First-principles data

Within PBEsol ΔSCF on r2SCAN+rVV10 geometries, a Zn atom (bonded to 2 C, and to 2 O of the surface) of intact adsorbed ZnEt2 on hydroxylated monoclinic ZrO2(-111) surface (4.5 bridging OH/nm²) (θ = 0.75 nm⁻²) (remark: its lab check passed, but had no case like this; its calibration, in a metal, may not carry over; a bond of the surface opens) is found to have a Zn 2p3/2 core-level binding energy (CLBE, from the surface's pre-adsorption vacuum level, aligned to one measured peak) of 1025.57 eV.